Computed values

formula & space group & system & method & remark & result \\
\hline
NiCuZnAl(110) & P4mm, no. 99 & film thickness 8.2 Å & DFT (PBEsol) & - & near-Fermi-level density of states (DOS, window half-width ≈ 0.2 eV) 0.399 states/eV per atom \\
TiCoNi2Al2 & - & (010) film, about 12 Å thick (on the ordered crystal's own axes), with Ge for the outermost Al & DFT (PBEsol) & - & near-Fermi-level density of states (DOS, window half-width ≈ 0.2 eV) 0.669 states/eV per atom \\
HfCoGe & P-62c, no. 190 & neutral antisite Co on the Hf sublattice, supercell size: 36 atoms & DFT-LDA & - & near-Fermi-level density of states (DOS, window half-width ≈ 0.4 eV) 0.554 states/eV per atom; spin polarization ratio near the Fermi energy -4.03 %; M_tot per cell 1.239 μB; largest atomic spin magnetic moment 1.086 μB \\
HfVO4 & P2/c, no. 13 & - & DFT (PBEsol) & - & volume 10.1 Å3/atom \\
V2Rh3(010) & Immm, no. 71 & film thickness 5.4 Å & DFT (PBEsol) & - & calculated bandgap 0.00 eV \\
Ta7Nb(100) & I4/mmm, no. 139 & film thickness 7.0 Å & DFT-LDA & doubtful & near-Fermi-level density of states (DOS, window half-width ≈ 0.2 eV) 1.240 states/eV per atom \\
La2Ni4AuSb3 & P-4m2, no. 115 & Hg replacing Au, sublattice concentration 1/4 & r2SCAN+rVV10 & - & substitution energy E_sub 0.33 eV \\
TaW3S2Se6 & Pm, no. 6 & I replacing Se (site 5 of 6), sublattice concentration 1/12 & DFT-LDA & doubtful: it includes the strain energy of another functional's geometry & substitution energy E_sub 1.03 eV \\